First-principles data

* Zr₄Zn₂S(100) surface in C2/m, t_film = 13.3 Å: r2SCAN average distance from each atom to its closest neighbor 2.513 angstrom, slab thickness between the outermost nuclei 12.19 angstrom, shortest interatomic distance 2.428 angstrom
* C₃Se₂Cl₄ in P2₁/m, neutral Va_{Cl} defect (site 3 of 3), calculated in a cell of 36 atoms: LDA theoretical HOMO-LUMO gap 0.809 eV
* Hf₅Si₃ in P3̄1m, Na_{Hf} defect (8-fold site), on 1 of 30 sublattice sites: r²SCAN+SOC electronic density of states near the Fermi level (within about 0.4 eV) 0.486 states/eV per atom
* CsRb₂CdF₅ in Immm: PBEsol (remark: doubtful) directionally averaged hole effective mass (harmonic mean) 1.947 m0
* Ca4N2ClI in R-3m, (11-20) surface, 9.2 Å film: PBEsol surface formation energy 0.82 J/m²
* Cu₂ZnGaTe₄ in I4̄2m, neutral Va_{Cu} defect, calculated in a cell of 32 atoms: BEEF-vdW electronic density of states near the Fermi level (within about 0.4 eV) 0.515 states/eV per atom
* Co₂NiAl in I4̄m2, neutral Ni_{Co} defect (site 2 of 2), calculated in a cell of 32 atoms: PBEsol+DMFT maximum dynamically screened moment of a d shell in the paramagnetic state 0.907 μB, maximum equal-time d-shell moment 1.603 μB
* Ba₂Au₃Cu in Fmmm, neutral Va_{Au} defect (site 2 of 2), calculated in a cell of 36 atoms: PBEsol electronic density of states near the Fermi level (within about 0.4 eV) 0.414 states/eV per atom
* BaZrO3 in I4/mcm, Na substituting for Ba, 25% Na: PBEsol unit-cell edge length a 5.891 angstrom, unit-cell edge length c 8.356 angstrom, average distance from the impurity site to the 12 nearest atoms 2.979 angstrom, ΔV/V (per-atom volumes) -0.507 %
* Au₃Sb₂(101̄1) surface in P3̄m1, t_film = 9.5 Å: PBEsol average distance from each atom to its closest neighbor 2.716 angstrom, slab thickness between the outermost nuclei 7.258 angstrom, shortest interatomic distance 2.684 angstrom
* Ba₂IrCuO₆ in Fm3̄m, Co_{Cu} defect, on 1 of 4 sublattice sites: HSE06 (remark: doubtful) net spin magnetization integrated over the cell 6 μB, largest local spin magnetic moment μ_spin 2.769 μB
* Ca₂ZrPbO₆ in R3: r2SCAN directionally averaged hole effective mass (harmonic mean) 2.377 m0, Hill shear modulus 64.96 GPa, modulus of elasticity (Hill average) 168.9 GPa, C11 253.7 GPa, C12 120.5 GPa, C13 91.96 GPa